Calculated properties

Calculations on a C atom (bonded to 2 C and 2 Co) of intact adsorbed dicobalt hexacarbonyl tert-butylacetylene on bare Ru(0001) slab (surface concentration Γ = 0.63 nm⁻²) with r2SCAN ΔSCF on r2SCAN+rVV10 geometries (remark: its lab check passed, but had no case like this; partly dissociated, with a bond stretched by over 18%) yield a C 1s core-level binding energy relative to E$_{F}$ (calibrated against one experimental peak) of 283.22 eV. Calculations on an excess Ni atom in non-crystalline MgSiO$_{3}$ (E$_{F}$ at midgap) with HSE06 on r2SCAN geometries (remark: not checked against measurements; a learned potential made the glass) yield a preferred charge state of 1 e. With rev-vdW-DF2//r2SCAN+rVV10, we obtain for the reaction O-Zr(NEtMe)3* + H2O → O-Zr(NEtMe)2(OH)* + HNEtMe (co-reactant's ligand exchange; following O-H* + Zr(NEtMe)4 → O-Zr(NEtMe)3* + HNEtMe; the grafted Zr is bonded to one O and one OH of the surface) on hydroxylated hexagonal La$_{2}$O$_{3}$(0001) with a surface OH concentration of 10.0 × 10¹⁴ cm⁻² (lateral cell area of 1.20 nm²) (remark: r2SCAN+rVV10 missed its lab check on barriers; a higher saddle may lie on the way; the barrier may be largely the molecule's release from another site; the saddle covers only a later part of the step) an E$_{a}$ from the adsorbed state of 0.23 eV, a transition state energy with respect to the isolated reactants of -0.54 eV and an effective energy barrier including the desorption step (largest climb from any state to any later state) of 1.08 eV. Calculations on a shorted capacitor of polar (Pca21) Hf0.5Zr0.5O2 (001) between Ti-ended TiN(111) electrodes (8 cation planes thick, ordered alloy, rock-salt TiN strained to fit the film, abrupt single-domain model, polarization counted from cubic fluorite, with 1/2 N added for each outermost cation at its top interface, at the top electrode) with r2SCAN+rVV10 (remark: this method missed its lab check; a band edge is near the Fermi level in r2SCAN+rVV10, so carriers may spill into the film; includes any change in the interface's bonding) yield an effective screening length of the metal–ferroelectric interface of 0.091 angstrom. With r2SCAN+rVV10//rev-vdW-DF2, we obtain for H elimination from adsorbed Si$_{2}$H$_{6}$ to adsorbed SiH$_{3}$SiH$_{2}$ on Si-terminated IrSi(011) (lattice axes b < a < c) carrying 5.1 F/nm² (lateral cell area: 1.57 nm²) (remark: not checked against measurements; an adsorbed state may be short-lived; it may split as it lands; a bond is so stretched that an adsorbate may be little more than its pieces) a reaction energy with each species adsorbed separately of -2.31 eV. Calculations on the ligand transfer F* + Hhfac → hfac* + HF, which hands hfac to the added Zn atom (originally bonded to 5 F) on ZnF$_{2}$(110) with one added ZnF$_{2}$ unit (A = 1.65 nm² per surface cell) with ωB97M-V//r2SCAN+rVV10 (remark: not checked against measurements) yield an energy of the deepest minimum found relative to the separated reactants of -1.98 eV and a reaction energy from the most strongly bound state found to the separated products of 1.04 eV. Calculations on a pair made of beryllium on a lattice site and aluminum on a lattice site in carbon (Fd$\bar{3}$m) (charge +1, spin 1, about C3v symmetry, nucleus: C with 3 C at 1.50 to 1.52 Å and 1 Al at 1.96 Å, with the most spin, mean of 3 alike) with r2SCAN on HSE06 geometries yield a site spin magnetisation (Voronoi-cell integration) of 0.279 electrons. Calculations on the reaction SiCl2I2* → SiClI2* + Cl* on Si-terminated Mo5Si3(110) with harmonic transition-state theory on r2SCAN+rVV10//rev-vdW-DF2 (remark: the same calculation in rev-vdW-DF2 missed its lab check on barriers; DFT didn't follow the whole path) yield a log10 of the forward rate constant in s⁻¹ at 200 °C of 11.7, a log10 of the forward rate constant in s⁻¹ at 300 °C of 11.9, a log10 of the forward rate constant in s⁻¹ at 400 °C of 12.0, a common logarithm of the rate constant of the back reaction in s⁻¹ per site, at 300 °C and unit coverages of -2.3 and a log10 of the reaction probability per incident gas molecule at 300 °C of 0.0. With r2SCAN ΔSCF, we obtain for a Ga atom (neighbours O at 1.82, 1.85 and 1.86 Å; H at 1.67 Å; nearest metal Zn at 2.94 Å; 1.67 Å from the defect) at an O vacancy holding one H (charge -1; as H on metal; the missing O was bonded to 1 Ga and 3 Zn; nearest metals Ga at 1.8 Å, Zn at 1.9 Å, Zn at 2.5 Å, Zn at 2.9 Å and Zn at 3.3 Å) in amorphous InGaZnO_x (In/Ga/Zn molar ratio 2/1/3) (remark: not checked against measurements; a learned potential made the glass; it may ionize in a larger cell; metals trap two of the electrons, and in HSE06 such forms are almost never as stable as charge +1; without the cell's charged background, about 0.2 eV higher per unit of positive charge) a Ga 2p core-level binding energy shift relative to the Ga average in the defect-free film of 0.12 eV. With HSE06, we obtain for a pair made of a hydrogen interstitial and a strontium-on-hafnium substitution in ordered Hf$_{0.5}$Zr$_{0.5}$O$_{2}$ (Pc) (polar orthorhombic phase, Hf and Zr in alternate (001) planes, charge 0, spin 1/2, about C1 symmetry, nucleus: Zr with 7 O at 2.02 to 2.29 Å, 4.02 Å from the atom with the most spin) (remark: this charge is never the stable one; the isotropic part lacks core polarization) a b(⁹¹Zr) (axial hf coupling, A∥ = a + 2b) of -5.15 MHz. With r2SCAN+rVV10, we obtain for chlorine-doped 2H-MoSe$_{2}$ (P63/mmc) at a doping concentration of 2.0×10²¹ cm⁻³ (6.25% of Se sites) (bulk, neutral dopants in a periodic supercell, pristine r2SCAN+rVV10 lattice constants, 3m site symmetry) (remark: not checked against measurements; another form is close in energy, and other methods may prefer it; rough, as the carriers share unlike valleys) a mean lattice strain Δa/a on cell relaxation of -0.139 %, a stress-free strain along c of -0.344 %, a stress-free strain perpendicular to c of -0.036 %, a dopant lattice expansion coefficient β = (Δa/a)/N of -0.69 Å³ and a calculated ΔE$_{g}$ from dopant-induced strain only of -0.017 eV. With r2SCAN+rVV10, we obtain for Pb adatom on bare TiN(111), Ti-terminated (remark: this method missed its lab check on barriers; the program warned about an electronic state; the slab's magnetism may be an artefact) a ΔE$_{hop}$, easy direction of 0.067 eV.